Task: estimate the r2SCAN result for Nb migration by the vacancy mechanism in WSi2 [I4/mmm] (on W's site, paired with a vacancy of W) (remark: a structure wasn't relaxed in its final electronic state).
Answer: Bader charge on Nb at the saddle point 0.77 e, magnetic moment of Nb at the transition state 0 μ_B, saddle-point relaxation volume 11.3 Å^3, minimum Nb-Si distance at the transition state 2.50 angstrom and minimum Nb-W distance at the transition state 3.20 angstrom

Task: estimate the r2SCAN result for diffusion of interstitial Nb in VN (vanadium(III) nitride) [#187].
Answer: net atomic charge of Nb from Bader analysis, lowest-energy state 1.80 e, magnetic moment of Nb in the lowest-energy state 0 μ_B, ground-state relaxation volume 24.5 Å^3, d<sub>min</sub>(Nb-N) in the lowest-energy configuration 2.09 angstrom and d<sub>min</sub>(Nb-V) in the lowest-energy configuration 2.67 angstrom

Q: What does r2SCAN give for an interstitial Nb atom in CoSi<sub>2</sub> (cobalt disilicide) [#225]?
A: The Bader charge on Nb is 1.01 e, the μ(Nb) is 0 μ_B, the relaxation volume ΔV<sub>rel</sub> is 17.4 Å^3, the shortest Nb-Si interatomic distance is 2.51 angstrom and the shortest Nb-Co interatomic distance is 2.64 angstrom.

Q: What does r2SCAN on r2SCAN+rVV10 geometries give for a Nb atom (bonded to 5 Cl, and to O of the surface) of intact adsorbed NbCl5 on Ir(111) surface with a 1/4 ML (2×2) oxygen overlayer in fcc hollow sites (adsorbate coverage of 0.98 per nm²) (remark: partly dissociated, with a bond stretched by over 18%; at best metastable, as a reacted form is lower; a bond of the surface opens)?
A: The Nb Bader charge (ground state) is 2.43 e, the Bader charge on Nb in the core-hole state, including the charge of the hole is 2.09 e and the Bader electron gain ΔN of the adsorbate in response to core ionization (overestimates the transferred charge) is 1.03.

Task: estimate the r2SCAN on r2SCAN+rVV10 geometries result for a Nb atom (in F3Nb; bonded to 3 F, and to 3 O of the surface) of the adsorbed product of the step O-H* + O-NbF4* → (O)2NbF3* + HF (earlier: NbF5 monomer binds at O-H and loses F as HF) on amorphous SiO<sub>2</sub> with 4.1 OH groups/nm² (adsorbate coverage of 0.69 per nm²) (remark: one small patch, and a learned potential made the glass; the surface is metastable, as it has a lower form; the product may have lower forms; less sure, as electrons probably drifted into a level that the hole pulls down).
Answer: Bader charge on Nb in the core-hole state, including the charge of the hole 2.88 e and Bader electron gain ΔN of the adsorbate in response to core ionization (overestimates the transferred charge) 0.69

Q: What does r2SCAN give for Nb interstitial in a-Ir<sub>45</sub>Ta<sub>55</sub> (geometry-optimized from the largest cavities, site average) (remark: a learned potential made the glass)?
A: The Bader charge of Nb at rest is 0.73 e, the volume enclosed by the zero-flux surfaces around Nb at its equilibrium site is 14.6 Å^3, the m_Nb at the local minimum is 0 μ_B and the separation of the niobium atom from its closest neighbor in the relaxed state is 2.55 angstrom.

Q: What does r2SCAN give for Nb diffusing by the vacancy mechanism in AlIr [#221] (substitutional on the Al site, paired with V_Al)?
A: The net atomic charge of Nb from Bader analysis, lowest-energy state is 1.60 e, the magnetic moment of Nb in the lowest-energy state is 0 μ_B, the ground-state relaxation volume is 0.5 Å^3, the d<sub>min</sub>(Nb-Ir) in the lowest-energy configuration is 2.59 angstrom and the d<sub>min</sub>(Nb-Al) in the lowest-energy configuration is 3.02 angstrom.

Task: estimate the r2SCAN on r2SCAN+rVV10 geometries result for a Nb atom (bonded to 5 Cl, and to O of the surface) of intact adsorbed NbCl5 on dimerized Si(100) (2×1) fully covered by OH/H pairs, one per dimer, with the OH groups in line along one side of the row (adsorbate coverage of 0.85 per nm²) (remark: the surface is metastable, as it has a lower form; less sure, as electrons probably drifted into a level that the hole pulls down).
Answer: Bader charge on Nb in the core-hole state, including the charge of the hole 2.10 e and Bader electron gain ΔN of the adsorbate in response to core ionization (overestimates the transferred charge) 0.72

Q: What does r2SCAN give for diffusion of interstitial Nb in MoP (molybdenum monophosphide) [#187]?
A: The Bader charge on Nb at the saddle point is 0.81 e, the magnetic moment of Nb at the transition state is 0 μ_B, the saddle-point relaxation volume is 26.3 Å^3, the minimum Nb-P distance at the transition state is 2.23 angstrom and the minimum Nb-Mo distance at the transition state is 2.39 angstrom.